DFT results

Formula  Space group  Method  Remark  Excess enthalpy over a mechanical mixture of Immm Rb3AuBr2 and Immm K3AuBr2 [meV per atom]
orthorhombic K2RbAuBr2  Imm2, orthorhombic  LAK  doubtful: it includes the strain energy of another functional's geometry  4.112